| crystal | system | functional | remark | result |
|---|---|---|---|---|
| H-covered Ge(001)-2×1 | reaction GeH3SiH3(g) + H* → GeH3* + SiH4(g) (exchange with a surface group; the two bonds swap partners) at a surface Sn atom next to Ge, 2.56 nm² cell | ωB97M-V//r2SCAN+rVV10 | not checked against measurements | activation barrier (from the adsorbed state) 2.13 eV; transition-state energy (relative to the separated reactants) 1.66 eV; overall barrier (largest rise from any state to a later one, desorption included) 2.13 eV |
| OH-terminated α-cristobalite SiO2(101), 4.9 single SiOH/nm² | reaction O-Co(iPr-amd)* + H2O + H2O → O-Co(OH)* + HiPr-amd + H2O (co-reactant's ligand exchange; following O-H* + Co(iPr-amd)2 → O-Co(iPr-amd)* + HiPr-amd; the grafted Co is bonded to one O and one OH of the surface; iPr-amd = N,N'-diisopropylacetamidinato), lateral cell area of 1.63 nm² | ωB97M-V//r2SCAN+rVV10 | r2SCAN+rVV10 missed its lab check on barriers; the reference surface isn't in its lowest form; the reference surface relaxed to a lower form | activation barrier (from the adsorbed state) 0.43 eV; transition-state energy (relative to the separated reactants) -0.89 eV; reverse barrier (from the adsorbed products) 0.47 eV; overall barrier (largest rise from any state to a later one, desorption included) 2.44 eV |
| 5-fold site of α-AlF3(01-12) | ligand transfer F* + CCl4 → Cl* + CFCl3, which hands Cl to a top Al atom (originally bonded to 5 F), A = 1.92 nm² per surface cell | r2SCAN+rVV10 | this method missed its lab check on barriers; the saddle may be that of another motion | activation barrier (from the adsorbed state) 0.54 eV; transition-state energy (relative to the separated reactants) -0.16 eV; reverse barrier (from an intermediate) 0.28 eV |
| amorphous Si2N2O with 1.7 × 10¹⁴ NH2/cm², 3.4 × 10¹⁴ OH/cm² and 3.4 × 10¹⁴ NH/cm² | etch step (*NH)2(*O)Si(OH) + HF(g) + H2O(g) → (*NH)(*O)SiF(OH) + *NH2 + H2O(g) (HF breaking the Si-N back bond, with H2O as the proton's relay), Si site, starting coordination 2 O (1.62, 1.66 Å) + 2 N (1.70, 1.73 Å), rupture of the 1.73 Å bond, lateral cell area 1.18 nm² | rev-vdW-DF2//r2SCAN+rVV10 | r2SCAN+rVV10 missed its lab check on barriers; a higher saddle may lie on the way; its edge-sharing tetrahedra may be unusually reactive; one patch of a glass that a learned potential made; one site of one small amorphous model; the surface is metastable, as it has a lower form | activation barrier (from the adsorbed state) 1.26 eV |
| clean InAs(001) beta2(2x4) | reaction H2(g) → H* + H* (dissociative adsorption) at the two atoms of one dimer (bare As and bare As), dimer in the top layer, surface cell of 2.96 nm² | rev-vdW-DF2//r2SCAN+rVV10 | r2SCAN+rVV10 missed its lab check on barriers | activation barrier (from the adsorbed state) 2.16 eV; transition-state energy (relative to the separated reactants) 2.08 eV; reverse barrier 1.29 eV; overall barrier (largest rise from any state to a later one) 2.16 eV |
| clean Ge(111)-2×2 adatom surface | reaction SiCl4(g) → SiCl3* + Cl* (dissociative adsorption; SiCl3 goes to the Ge rest atom and Cl to the Ge adatom) at an adatom and the nearest rest atom (bare Ge and bare Ge), lateral cell area of 1.66 nm² | RPBE//r2SCAN+rVV10 | r2SCAN+rVV10 missed its lab check on barriers | activation barrier (from the adsorbed state) 0.83 eV; transition-state energy (relative to the separated reactants) 1.08 eV; reverse barrier 1.38 eV; overall barrier (largest rise from any state to a later one) 1.08 eV |
| amorphous phase of InGaZnO4 | reaction Zn-O + NH3 → Zn-NH2 + H-O of one molecule with one Zn-O bond, at one 1.97 Å bond picked for a low transition state, with the attacked Zn bonded to 5 O, and the leaving O to 2 Zn, 1 Ga and 1 In at angles of 91°, 104° and 148° to the bond | r2SCAN on r2SCAN+rVV10 geometries | barely checked against measurements; a learned potential made the glass; other bonds change too; probably about 0.2 eV too low, to judge by coupled cluster on molecules; the search is unsure in glasses with a metal; includes the molecule's move from another atom, where it may react more easily; the attacked bond doesn't fully break; a higher saddle may lie on the way | activation barrier (from the molecule's lowest state beside the bond) 0.65 eV |
| Si0.5Ge0.5(100)-(2×1), with one Cl on each dimer atom | etch step (*GeCl)(*Si)2SiCl + HCl(g) → (*GeCl)(*Si)SiCl2 + *SiH (HCl breaking the Si-Si back bond), at the Si that starts bonded to Cl at 2.05, Si at 2.34, Si at 2.36 and Ge at 2.47 Å, whose 2.36 Å bond breaks, 1.22 nm² cell | RPBE//r2SCAN+rVV10 | r2SCAN+rVV10 missed its lab check on barriers; one random arrangement of the alloy | activation barrier (from the adsorbed state) 2.18 eV; transition-state energy (relative to the separated reactants) 2.25 eV; reverse barrier 1.53 eV; overall barrier (largest rise from any state to a later one) 2.25 eV |
| bare GaAs(110) | etch step *AsH2 + *AsH → *As + AsH3(g) (AsH3 forming from AsH2 and a neighbouring AsH; once the site has reacted with 3 HBr), 1.35 nm² cell | RPBE//r2SCAN+rVV10 | not checked against measurements; the initial surface may have a lower form | activation barrier 0.59 eV |
| clean GaN(10-10) surface | reaction Mg(C5H5)2(g) → MgC5H5* + C5H5* (dissociative adsorption; MgC5H5 goes to the N atom and C5H5 to the Ga atom) at two top atoms that face each other across a trough (bare Ga and bare N), lateral cell area of 1.32 nm² | HSE06-D3(BJ)//r2SCAN+rVV10 | r2SCAN+rVV10 missed its lab check on barriers; a higher saddle may lie on the way; a lower path may exist; crowded by its periodic images; the saddle covers only a later part of the step | activation barrier (from the start of the path) 0.42 eV; transition-state energy (relative to the separated reactants) -2.60 eV |
| β-Si3N4(0001) with surface group densities of 6.0 nm⁻² for NH2 and 6.0 nm⁻² for NH | etch step (*N)2(*NH)SnF + HF(g) + H2O(g) → (*N)2SnF2···*NH2 + H2O(g) (HF adding across the Sn-N back bond (to *NH), with H2O as the proton's relay; Sn in place of the reacting Si atom), 1.50 nm² slab model | RPBE//r2SCAN+rVV10 | r2SCAN+rVV10 missed its lab check on barriers; a lower path may exist | activation barrier (from the adsorbed state) 1.53 eV |
| hydroxylated rutile SnO2(110), with 4.7 terminal OH and 4.7 bridging OH per nm² | reaction O-SnI3* + H2O → O-SnI2(OH)* + HI (co-reactant's ligand exchange; following O-H* + SnI4 → O-SnI3* + HI; the grafted Sn is bonded to one O and one OH of the surface), lateral cell size 1.29 nm² | HSE06-D3(BJ)//r2SCAN+rVV10 | r2SCAN+rVV10 missed its lab check on barriers; sensitive to the slab's thickness; the saddle may be that of another motion | activation barrier (from the adsorbed state) 1.32 eV; transition-state energy (relative to the separated reactants) 0.63 eV; reverse barrier (from the adsorbed products) 0.02 eV; overall barrier (largest rise from any state to a later one, desorption included) 1.67 eV |
| monoclinic HfO2(001) bearing 7.6 bridging OH per nm² (hydroxylated) | reaction O-H* + O-Si(SiCl3)Cl2* → (O)2Si(SiCl3)Cl* + HCl (later ligand exchange; following O-H* + Si2Cl6 → O-Si(SiCl3)Cl2* + HCl; the grafted Si is bonded to two O and one OH of the surface; SiCl3 = trichlorosilyl), lateral cell size 1.06 nm² | r2SCAN+rVV10 | this method missed its lab check on barriers; the products lie above the transition state; the saddle covers only part of the step; the saddle may be that of another motion | activation barrier 1.29 eV |
| clean C(100)-(2×1) diamond with symmetric dimers | etch step CF4(g) → CF3 (on 1 C) + F (on 1 C) (CF4 breaking its C-F bond), 1.01 nm² slab model | HSE06-D3(BJ)//r2SCAN+rVV10 | not checked against measurements; r2SCAN+rVV10's magnetism here may be an artefact | activation barrier (from the adsorbed state) 2.31 eV; transition-state energy (relative to the separated reactants) 2.17 eV; reverse barrier 4.26 eV; overall barrier (largest rise from any state to a later one) 2.31 eV |
| (NH2 + H)/AlN(10-10) (1 NH2 per top Al site, 1 H per top N site) | etch step *Al + *NH2 + HCl(g) → *Al-Cl + NH3(g) (HCl turning NH2 into NH3; once the site has reacted with 1 HCl), 0.93 nm² slab model | RPBE//r2SCAN+rVV10 | not checked against measurements; includes the relief of any strain from the step before; no saddle was found | activation barrier (from the adsorbed state) 3.47 eV |
| RuAl(110) with a terrace Br coverage of 1.0 nm⁻² | etch step *RuBr + *Br → RuBr2(g) (the Ru is an adatom, and takes Br from the terrace), A = 1.00 nm² per surface cell | r2SCAN+rVV10 | not checked against measurements; a higher saddle may lie on the way; r2SCAN+rVV10's magnetism here may be an artefact | activation barrier 0.57 eV |
| hydroxylated monoclinic ZrO2(001) slab with 7.5 bridging OH per square nanometre | etch step *Zr + *OH + HF(g) + H2O(g) → *Zr-F + H2O(g) + H2O(g) (HF turning OH into H2O, with H2O as the proton's relay), 1.07 nm² slab model | HSE06-D3(BJ)//r2SCAN+rVV10 | not checked against measurements; the barrier may be largely the molecule's release from another site | activation barrier (from the adsorbed state) 0.55 eV; transition-state energy (relative to the separated reactants) -0.91 eV; reverse barrier (from the adsorbed products) 0.23 eV |
| bare RuO2(110) | etch step *OH + *OH → *O + H2O(g) (H2O forming from OH and a neighbouring OH; once the site has reacted with 2 HCl), 1.18 nm² cell | r2SCAN+rVV10 | not checked against measurements; r2SCAN+rVV10's magnetism here may be an artefact; the initial surface may have a lower form | activation barrier 2.30 eV; reverse barrier (from the adsorbed products) 1.27 eV |
| LiF (100) | ligand transfer F* + SiHCl(CH3)2 → H* + SiFCl(CH3)2, which hands H to a top Li atom (originally bonded to 5 F), A = 1.18 nm² per surface cell | r2SCAN+rVV10 | this method missed its lab check on barriers; a lower path may exist; a surface atom is also pulled from its site; the saddle may be that of another motion | activation barrier (from the adsorbed state) 2.80 eV; transition-state energy (relative to the separated reactants) 2.45 eV; reverse barrier (from the adsorbed products) 0.12 eV |
| amorphous phase of LaAlO3 | reaction Al-O + H2O → Al-OH + H-O of one molecule with one Al-O bond, one typical site, d(Al–O) = 1.75 Å, ∠Al–O–X = 85°, 121° and 126° to this bond, attacked Al coordination 4 O, leaving O coordination 2 Al + 2 La | r2SCAN+rVV10 | barely checked against measurements; a learned potential made the glass; other bonds change too; probably about 0.2 eV too low, to judge by coupled cluster on molecules; the search is unsure in glasses with a metal; includes the molecule's move from another atom, where it may react more easily | activation barrier (from the molecule's lowest state beside the bond) 0.66 eV |
| InF3 (01-12) | ligand transfer F* + BCl3 → Cl* + BFCl2, which hands Cl to a top In atom (originally bonded to 6 F; already with 2 Cl in place of as many F), A = 1.17 nm² per surface cell | rev-vdW-DF2//r2SCAN+rVV10 | r2SCAN+rVV10 missed its lab check on barriers; the saddle may be that of another motion | activation barrier (from the adsorbed state) 0.80 eV; transition-state energy (relative to the separated reactants) -0.28 eV; reverse barrier (from the adsorbed state) 1.06 eV |
| amorphous phase of Y2O3 | reaction Y-O + NH3 → Y-NH2 + H-O of one molecule with one Y-O bond, reacting bond 2.33 Å, picked for a low product, attacked Y CN(O) = 7, leaving O CN(Y) = 4, angles to the bond 103°/132°/139° | r2SCAN+rVV10 | barely checked against measurements; a learned potential made the glass; other bonds change too; probably about 0.2 eV too low, to judge by coupled cluster on molecules; the search is unsure in glasses with a metal | activation barrier (from the molecule's lowest state beside the bond) 0.29 eV |
| hydroxylated MgO(111) with 13.1 μ-OH per nm² | etch step *Mg + *OH + HCl(g) + H2O(g) → *Mg-Cl + H2O(g) + H2O(g) (HCl turning OH into H2O, with H2O as the proton's relay), 0.91 nm² slab model | RPBE//r2SCAN+rVV10 | not checked against measurements; a higher saddle may lie on the way; a lower path may exist; the saddle covers only a later part of the step; the saddle may be that of another motion | activation barrier (from an intermediate) 0.41 eV; transition-state energy (relative to the separated reactants) -0.64 eV; overall barrier (largest rise from any state to a later one, desorption included) 0.80 eV |
| otherwise clean GaN(10-10), with one Sc atom in the nearest like top site that isn't bonded to the site | reaction H* + H* → H2(g) (recombinative desorption) at two bonded surface atoms (Ga-H and N-H), 1.32 nm² cell | rev-vdW-DF2//r2SCAN+rVV10 | r2SCAN+rVV10 missed its lab check on barriers | activation barrier 2.36 eV; reverse barrier (from the adsorbed products) 0.83 eV |